Calculated properties

InPSSe3 (P1); r²SCANh; theoretical E_gap 2.69 eV